Calculated properties

Formula; Space group; System; Functional; Remark; Work function [eV]
TaMo; I4/mmm; (110) surface, 4.8 Å film; HSE06; -; 3.56
cubic BaAuGa; P213; (001) slab, 10.4 Å film; HISS; -; 2.77
monoclinic PtNi2Cu3; Cm; (010) slab, 5.2 Å film; HSE03; doubtful; 4.36
rhombohedral SrCoNi2; R-3m; (11-20) slab, 8.0 Å film; r2SCAN; -; 3.36
La2SeSTe4; -; neutral V_{La} defect (next to 4 S, 1 Se and 4 Te) in a sheet, 32-atom cell; r2SCAN+SOC; doubtful; 5.29
Mo3GeSi5; Imm2; (110) surface, 12.2 Å film; r2SCAN; -; 4.53
monoclinic Zr2IrZn; P21/m; (010) slab, 6.5 Å film; SG4; -; 3.84
rhombohedral ZnSnSbBi; R3m; (11-20) slab, 9.1 Å film; r2SCAN+SOC; -; 4.33
Zn2InSb2; P-3m1; (11-20) surface, 6.5 Å film; HSE06; -; 4.73
HfCuSi2; -; slab cut parallel to the (100) plane, about 7 Å thick, with Ni for the outermost Cu; PBEsol; -; 4.36
ZrTiCoPd; -; slab cut parallel to the (110) plane, about 8 Å thick (on the ordered crystal's own axes); PBEsol; -; 3.93
cubic Mn4GeS8; F-43m; (001) slab, 13.9 Å film; HSE06; -; 5.36
rhombohedral CuO2Br; R-3m; (11-20) slab, 4.7 Å film; HSE06; doubtful; 5.90
Y3Pt; Pnma; (100) surface, 10.5 Å film; PBEsol; -; 2.69
trigonal CoNiW2P4; P-3m1; (10-10) slab, 8.6 Å film; HSE06; -; 5.10
Au3Ag2In2; C2/m; (100) surface, 9.2 Å film; PBEsol; -; 4.58